Compound	Symmetry	System	Functional	Calculated E_gap [eV]
Pu3Sn	P4mm, no. 99	-	HSE03	0.0
FeAlO4	P21/c, no. 14	in the unit cell of RuAlO4	HSE06 hybrid DFT	0.0
CoIn4Ni8	C2/m, no. 12	-	PBEsol+DMFT	0.0
MoNbCN	C2/m	-	MS-PBEl	0.0
Ni7Co	R-3m, no. 166	-	HSE06 hybrid DFT	0.0
Y4IrS3	Cmmm, no. 65	-	TM	0.0
Sc4Sb2Se9	Cm, no. 8	-	HSE06+D3(BJ)	1.4
ZrClI3	P63mc, no. 186	-	HSE06+D3	3.7
GeSiC2	Pmm2, no. 25	-	DFT-LDA	0.0
Hg3Zn5S6Se2	P3m1, no. 156	biaxially strained by +1.6% in the (0001) plane	r2SCAN meta-GGA	0.3
HoFe3Zn2	P6/mmm, no. 191	-	HSE06 hybrid DFT	0.0
Ba5Ga5Cd	P-6m2, no. 187	-	N12	0.0
CdPb4SeTe4	Imm2, no. 44	-	r2SCANh	1.5
PtNi7	P-6m2, no. 187	biaxially strained by -2.4% in the (0001) plane	HSE06 hybrid DFT	0.0
Ba2SiGeTe6	P-1, no. 2	P-1 ordering, 0% unlike pairs	HSE06 hybrid DFT	1.5
Ni5CuP	P4/mmm, no. 123	-	HSE06 hybrid DFT	0.0